| compound | symmetry | functional | high-frequency dielectric constant |
|---|---|---|---|
| Ca4PrO10B3 | Cm | r2SCAN0 | 2.82 |
| NbSmO4 | C2/c | PBEsol | 4.91 |